When InC₃O₆H₃ in R3m, rhombohedral is calculated with HLE16, the mean electronic relative permittivity is 2.941, the long-wavelength refractive index (mean over directions) is 1.715 and the birefringence (extraordinary less ordinary index) is -0.042.

When Ga₂Te₅ (digallium pentatelluride) in I4/m, tetragonal (+2.4% uniaxial strain along [001]) is calculated with r2SCAN+D4, the mean electronic relative permittivity is 12.03 and the long-wavelength refractive index (mean over directions) is 3.468.